{"compound": "rhombohedral Ba2FN", "space_group": "R-3m", "method": "G0W0 from r2SCAN", "calculated minimum direct gap minus fundamental gap from G0W0, excluding exciton binding [eV]": 0.00}
{"compound": "rhombohedral Al4C3", "space_group": "R-3m", "method": "G0W0 from r2SCAN", "calculated minimum direct gap minus fundamental gap from G0W0, excluding exciton binding [eV]": 0.72}
{"compound": "monoclinic LuO4Y", "space_group": "Cm", "method": "G0W0 from r2SCAN", "calculated minimum direct gap minus fundamental gap from G0W0, excluding exciton binding [eV]": 0.16}
{"compound": "rhombohedral DyS2Tl", "space_group": "R-3m", "method": "G0W0 from r2SCAN", "remark": "4f levels left out", "calculated minimum direct gap minus fundamental gap from G0W0, excluding exciton binding [eV]": 1.32}
{"compound": "orthorhombic O3Sn2Sr", "space_group": "Pcca", "method": "G0W0 from r2SCAN", "calculated minimum direct gap minus fundamental gap from G0W0, excluding exciton binding [eV]": 0.18}
{"compound": "cubic magnesium indium sulfide", "space_group": "Fd-3m", "method": "G0W0 from r2SCAN", "calculated minimum direct gap minus fundamental gap from G0W0, excluding exciton binding [eV]": 0.00}
{"compound": "rhombohedral La3O6Rh", "space_group": "R-3", "method": "G0W0 from r2SCAN", "calculated minimum direct gap minus fundamental gap from G0W0, excluding exciton binding [eV]": 0.04}
{"compound": "monoclinic K2Mg2O3", "space_group": "P2_1/c", "method": "G0W0 from r2SCAN", "calculated minimum direct gap minus fundamental gap from G0W0, excluding exciton binding [eV]": 0.00}